Within EV93, a (112̄0)-oriented trigonal SrLaAg₂Ge₂ surface (P3̄m1) (9.1 Å thick film) is found to have a calculated bandgap of 0.00 eV.
A substitutional W impurity at the Rh site (W_Rh) in tetragonal Ti₂Rh (I4/mmm) (1 out of 9) was studied in hybrid DFT (HSE06), where its energy of substitution equals 2.99 eV.
A substitutional Ru impurity at the Ta site (Ru_Ta) in orthorhombic SrTa₂O₆ (Pnma) (1 out of 8) was studied in DFT (r2SCAN), where its cell spin magnetic moment equals 3 Bohr magnetons and its highest spin magnetic moment among all atomic sites equals 1.709 Bohr magnetons.
Within PBEsol+SOC, a (110)-oriented rock salt NpS surface (9.6 Å thick film) is found to have an E_vac − E_F of 2.77 eV.
Within DFT (r2SCAN), monoclinic Co₂NiPtB₄ (Cm) is found to have an average bond length from Ni to its 7 closest atoms of 2.205 angstrom and an average bond length from Pt to its 7 closest atoms of 2.245 angstrom.
a (100)-oriented orthorhombic Ni₃Cu surface (Imm2) (7.4 Å thick film) was studied in DFT-PBEsol, where its mean nearest-neighbor separation equals 2.370 angstrom, its film thickness (nucleus to nucleus) equals 6.105 angstrom and its closest atom–atom distance equals 2.326 angstrom.
Within DFT-PBEsol, a substitutional Re impurity at the Ti site (Re_Ti) in tetragonal Ti₂Ag (I4/mmm) (1 out of 18) is found to have a density of states within about 0.4 eV of the Fermi energy of 0.903 states/eV per atom.
Within hybrid DFT (HSE06), V substituting for Si in Ag2ZnSiO4 (Pc) (1 in 4) is found to have a calculated largest E_g near the Fermi energy of 2.075 eV and a calculated occupied-unoccupied gap of 0.000 eV.
a (110)-oriented orthorhombic LaCoC₂ surface (Amm2) (11.8 Å thick film) was studied in DFT (r2SCAN), where its surface energy σ equals 1.36 J m⁻².
a (010)-oriented monoclinic TiMo₃ surface (P2₁/m) (8.8 Å thick film) was studied in DFT-PBEsol, where its calculated bandgap equals 0.00 eV.
Within AM05, MgLaNS (Pmc21) is found to have a calculated bandgap of 0.00 eV.
a (112̄0)-oriented hexagonal Nb₄AlSiC₂ surface (P6̄m2) (6.3 Å thick film) was studied in DFT-PBEsol, where its E_vac − E_F equals 3.82 eV.
A neutral Te interstitial in La3Bi2Te (Immm) (30-atom cell) was studied in DFT (r2SCAN), where its maximum atomic displacement in the host lattice equals 0.412 angstrom.
A sheet of As2O3 (C2) (3 layers) was studied in BEEF-vdW, where its hole conductivity effective mass (directional harmonic mean) equals 1.127 m_e.
Within PBEsol+D3(BJ), the neutral Ga vacancy (V_Ga) (next to 4 P) in monoclinic In₄Ga₂P₅As (Pm) (24-atom simulation cell) (remark: doubtful: the moment doesn't fit the electron count, so bands are partly filled on this k-mesh) is found to have a cell spin magnetic moment of 1.17 Bohr magnetons and a highest spin magnetic moment among all atomic sites of 0.177 Bohr magnetons.
A neutral Mg interstitial (Mgᵢ) in monoclinic Mg₂Cd₃ZnSe₆ (Cm) (36 atoms per supercell, pure elements as reference) was studied in DFT-PBEsol, where its defect formation energy equals 0.65 eV.